DFT results

| crystal | system | method | remark | shift in adsorption energy vs. the clean surface (positive if weaker) [eV] |
|---|---|---|---|---|
| CH3/Mo(110) with 2.3 EtCp nm⁻² preadsorbed | 1.75 nm² cell | RPBE//rev-vdW-DF2 | the same calculation in rev-vdW-DF2 missed its lab check on clean surfaces; the clean surface's cell may differ in width | 0.66 |